Calculated properties

formula  symmetry  case  functional  volume [Å³ per atom]
orthorhombic GeSiO<sub>4</sub>  Cmmm  -  DFT (PBEsol)  8.6
orthorhombic WMo<sub>3</sub>N<sub>4</sub>  Fdd2  -  MACE-MPA-0 (machine-learned potential)  9.9
W2ZrSi2  I4/mmm  -  DFT (PBEsol)  16.3
tetragonal TlGaBi<sub>2</sub>  P4/mmm  uniaxial strain ε = +1.6% along [100]  DFT (PBEsol)  27.7